Computed values

## Ag2GaAl2 [R-3m]
DFT-r2SCAN results
ratio of absorption cross-section to particle volume for a small sphere suspended in water at wavelengths of 400 to 700 nm: 5.2 μm²/μm³
ratio of absorption cross-section to particle volume for a small sphere suspended in water at wavelengths of 700 to 1350 nm: 1.8 μm²/μm³

## LaAg10Zn2 [Fmmm]
DFT-r2SCAN results
ratio of absorption cross-section to particle volume for a small sphere suspended in water at wavelengths of 400 to 700 nm: 26 μm²/μm³
ratio of absorption cross-section to particle volume for a small sphere suspended in water at wavelengths of 700 to 1350 nm: 2.6 μm²/μm³